crystal & space group & theory & magnetic moment [μB/atom] \\
\hline
AcAuSn & No. 186 & DFT (r2SCAN) & 0.00 \\